Calculated properties

Q: What does PBEsol ΔSCF on r²SCAN+rVV10 geometries give for a surface Ru atom (bonded to 9 Ru, and to Si of the adsorbate; level with the adsorbate-free surface's top heavy atom) beside reacted SiMe3(OEt) (split into C4H11OSi (on Ru) and CH3 (on Ru)) on bare Ru(0001) (coverage 0.99 per nm²) (remark: its lab check passed, but had no case like this; other products may be lower)?
A: The Fermi-referenced Ru 3d5/2 XPS binding energy calibrated to a single measured peak is 279.59 eV and the Ru 3d5/2 core-level shift with respect to the substrate line is -0.41 eV.